bare Co(0001) surface, surface Co atom (bonded to H and 9 Co; level with the adsorbate-free surface's top heavy atom; one of 3 alike) beside reacted HI (split into I (on Co) and H (on Co)), areal coverage of 1.19 per square nanometer by r2SCAN on r2SCAN+rVV10 geometries (remark: other products may be lower) => ground-state q_Bader(Co) 0.07 e, q_Bader(Co) with the core hole (hole charge included) -0.05 e, site-resolved Co spin moment in the electronic ground state 1.81 Bohr magnetons, site-resolved Co spin moment after core-hole creation 0.47 Bohr magnetons